Simulation summary

formula	case	method	remark	result
reaction Al(CH₃)₂Cl* + Ti(CH₃)Cl₃* → Al(CH₃)₂Cl₂* + Ti(CH₃)Cl₂* on the Al-terminated Al₃Ti(110) surface	-	optB88-vdW//rev-vdW-DF2	this method puts whole depositions too far uphill; an adsorbate has partly split	reaction energy with each species adsorbed separately 0.14 eV
amorphous 2:1:3 indium-gallium-zinc oxide	O atom (neighbours Ga at 1.87 Å (which has 4 O), Zn at 2.00 Å (4 O), Zn at 2.01 Å (4 O), In at 2.23 Å (3 O); 3.14 Å from the defect) at an O vacancy holding one H (charge -1; as H on metal; the missing O was bonded to 2 In and 2 Zn; nearest metals Zn at 1.8 Å, Zn at 1.9 Å, In at 2.4 Å, In at 3.1 Å and Zn at 3.5 Å)	HSE06 ΔSCF on r2SCAN geometries	not checked against measurements; a learned potential made the glass; the structure isn't a minimum in HSE06; it may ionize in a larger cell; metals trap two of the electrons, and in HSE06 such forms are almost never as stable as charge +1; without the cell's charged background, about 0.2 eV higher per unit of positive charge	O 1s BE shift vs. mean O BE of the defect-free film -0.08 eV
polar o-ZrO₂ with 12.5% of the cations replaced by Ti	clamped to the polar phase's (001) plane at 0% biaxial strain, in its own lowest orientation, one quasi-random Zr28Ti4O64 cell	DFT-LDA	not checked against measurements	shortest edge length of the pseudo-cubic unit cell 4.971 Å; pseudocubic lattice parameter bpc, with apc ≤ bpc ≤ cpc 4.999 Å; max(apc, bpc, cpc) 5.186 Å
[Rh(NH₃)(H₂O)₅]3+ = [Rh(NH₃)(OH)(H₂O)₄]2+ + H+ (aqueous)	-	r2SCAN-D4/SMD//B3LYP-D4 with no outer waters and a literature proton hydration energy	the same calculation in ωB97M-V/SMD missed its lab check; the method's mean absolute error on like measurements is 4.0 log units	ionisation constant pKa at 25 °C -4.3